formula	space group	method	result	experimental value
LiY2SbO6	P21/c	DFT-PBE	ρ 5.43 g/cm^3; cohesive energy 5.77 eV per atom	-
AgCuF7	Imma	DFT-PBE	ρ 3.55 g/cm^3; E<sub>compound</sub> − E<sub>competing</sub> phases 15 meV/atom; cohesive energy 2.60 eV per atom; DOS at E<sub>F</sub> 0.53 per eV per atom	-
PbPd<sub>2</sub>Dy<sub>2</sub>	P4/mbm, #127	DFT-r2SCAN	ρ 11.14 g/cm^3; E<sub>compound</sub> − E<sub>competing</sub> phases -44 meV/atom; DOS at E<sub>F</sub> 0.52 per eV per atom	-
EuO<sub>2</sub>C<sub>2</sub>N<sub>2</sub>	Fdd2, #43	r2SCAN+rVV10	ρ 4.05 g/cm^3; E<sub>compound</sub> − E<sub>competing</sub> phases 131 meV/atom; cohesive energy 5.98 eV per atom	-
Sn<sub>3</sub>Zr<sub>5</sub>	P6<sub>3</sub>/mcm, #193	DFT-PBE	ρ 7.36 g/cm^3; E<sub>compound</sub> − E<sub>competing</sub> phases -24 meV/atom; cohesive energy 5.63 eV per atom; DOS at E<sub>F</sub> 0.55 per eV per atom	-
Co<sub>2</sub>VMg	Fm-3m, #225	DFT-r2SCAN	ρ 6.41 g/cm^3; cohesive energy 3.93 eV per atom; DOS at E<sub>F</sub> 0.353 per eV per atom	-
MnBe<sub>2</sub>K<sub>2</sub>S<sub>4</sub>	C2/c, #15	DFT-r2SCAN	ρ 2.54 g/cm^3; E<sub>compound</sub> − E<sub>competing</sub> phases 15 meV/atom; cohesive energy 4.00 eV per atom	-
LiAuI2	P4222	r2SCAN+rVV10	ρ 5.77 g/cm^3; cohesive energy 2.73 eV per atom	-
TaNF	I4/mmm	DFT-r2SCAN	ρ 8.78 g/cm^3; E<sub>compound</sub> − E<sub>competing</sub> phases 104 meV/atom; cohesive energy 6.62 eV per atom; DOS at E<sub>F</sub> 0.39 per eV per atom	-
Eu<sub>2</sub>H<sub>3</sub>Br	P-3m1, #164	DFT-r2SCAN	ρ 6.36 g/cm^3; E<sub>compound</sub> − E<sub>competing</sub> phases -2 meV/atom; cohesive energy 3.24 eV per atom	-
TaCu<sub>2</sub>LiSe<sub>4</sub>	Pma2, #28	DFT-PBE	ρ 5.30 g/cm^3; E<sub>compound</sub> − E<sub>competing</sub> phases 60 meV/atom; cohesive energy 4.04 eV per atom	-
SnGaCuSe<sub>4</sub>	I-4, #82	r2SCAN+rVV10	ρ 5.45 g/cm^3; E<sub>compound</sub> − E<sub>competing</sub> phases 13 meV/atom; cohesive energy 3.56 eV per atom	SnGaCuSe4 (tetragonal): density = 5.42 g/cm³ (calculated from X-ray cell)
Zr2Ti2Cu3	P6/mmm	DFT-PBEsol	ρ 7.21 g/cm^3; DOS at E<sub>F</sub> 1.15 per eV per atom	-
Mg2MnH7	Imm2	DFT-PBEsol	ρ 2.59 g/cm^3	-
indium tantalate	P2<sub>1</sub>2<sub>1</sub>2, #18	DFT-r2SCAN	ρ 8.20 g/cm^3; cohesive energy 6.18 eV per atom	-
tin monoxide	Pca2<sub>1</sub>, #29	optB86b-vdW	ρ 5.82 g/cm^3; E<sub>compound</sub> − E<sub>competing</sub> phases 23 meV/atom	SnO (cubic or tetragonal): density = 6.446 g/cm³
calcium carbide	C2/m, #12	DFT-r2SCAN	ρ 2.18 g/cm^3; cohesive energy 5.89 eV per atom	CaC2 (I4/mmm): density = 2.22 g/cm³ (specific gravity)
Al<sub>3</sub>Cu<sub>2</sub>Co<sub>4</sub>Hf<sub>3</sub>	P-3m1, #164	DFT-r2SCAN	ρ 9.63 g/cm^3; cohesive energy 5.19 eV per atom; DOS at E<sub>F</sub> 0.37 per eV per atom	-
IrNiRe	P2<sub>1</sub>/m, #11	DFT-r2SCAN	ρ 18.50 g/cm^3; E<sub>compound</sub> − E<sub>competing</sub> phases 50 meV/atom; cohesive energy 6.60 eV per atom; DOS at E<sub>F</sub> 0.70 per eV per atom	-
Pt<sub>2</sub>Y<sub>2</sub>Lu	P4/mbm, #127	DFT-r2SCAN	ρ 10.62 g/cm^3; E<sub>compound</sub> − E<sub>competing</sub> phases 17 meV/atom; cohesive energy 5.92 eV per atom; DOS at E<sub>F</sub> 0.47 per eV per atom	-
CdBrCl	R3m, #160	DFT-PBE	ρ 3.93 g/cm^3; E<sub>compound</sub> − E<sub>competing</sub> phases 5 meV/atom; cohesive energy 2.19 eV per atom	-
Co<sub>2</sub>Sr<sub>2</sub>O<sub>5</sub>	Cmmm, #65	r2SCAN+U	ρ 5.46 g/cm^3; E<sub>compound</sub> − E<sub>competing</sub> phases 46 meV/atom	-
EuNi5H4	Cmmm	DFT-r2SCAN	ρ 8.01 g/cm^3; E<sub>compound</sub> − E<sub>competing</sub> phases 121 meV/atom; cohesive energy 3.64 eV per atom; DOS at E<sub>F</sub> 0.69 per eV per atom	-
Au<sub>4</sub>Ca<sub>3</sub>	R-3, #148	DFT-r2SCAN	ρ 9.29 g/cm^3; cohesive energy 3.67 eV per atom; DOS at E<sub>F</sub> 0.37 per eV per atom	-
B1 potassium iodide	-	r2SCAN+rVV10	ρ 3.21 g/cm^3; cohesive energy 2.88 eV per atom	density = 3.13 g/cm³ (cubic, specific gravity), cohesive energy = 125.1 kcal/mol, or 2.712 eV per atom
Be<sub>3</sub>SbN<sub>3</sub>	P-3, #147	r2SCAN+rVV10	ρ 3.96 g/cm^3; E<sub>compound</sub> − E<sub>competing</sub> phases 265 meV/atom; cohesive energy 4.76 eV per atom	-
ordered PIBr	P-1, #2	rev-vdW-DF2	ρ 3.97 g/cm^3; E<sub>compound</sub> − E<sub>competing</sub> phases 2 meV/atom	-
MgFe2O4	R3m	DFT-r2SCAN	ρ 4.49 g/cm^3; E<sub>compound</sub> − E<sub>competing</sub> phases 47 meV/atom; cohesive energy 5.23 eV per atom	MgFe2O4 (spinel, Fd-3m): density = 4.52 g/cm³ (given as specific gravity)
AgSrAs	P6<sub>3</sub>/mmc, #194	DFT-PBE	ρ 5.87 g/cm^3; E<sub>compound</sub> − E<sub>competing</sub> phases -75 meV/atom; cohesive energy 3.17 eV per atom; DOS at E<sub>F</sub> 0.005 per eV per atom	-
GaZnAg<sub>2</sub>S<sub>4</sub>	I-4, #82	DFT-r2SCAN	ρ 4.67 g/cm^3; E<sub>compound</sub> − E<sub>competing</sub> phases 68 meV/atom; cohesive energy 3.25 eV per atom; DOS at E<sub>F</sub> 0.70 per eV per atom	-
Re<sub>5</sub>W<sub>2</sub>B<sub>4</sub>	R-3m, #166	DFT-PBE	ρ 16.66 g/cm^3; E<sub>compound</sub> − E<sub>competing</sub> phases 181 meV/atom; cohesive energy 7.46 eV per atom; DOS at E<sub>F</sub> 0.47 per eV per atom	-
BaLi<sub>3</sub>F<sub>5</sub>	R3m, #160	DFT-r2SCAN	ρ 4.08 g/cm^3; E<sub>compound</sub> − E<sub>competing</sub> phases 61 meV/atom; cohesive energy 4.70 eV per atom	-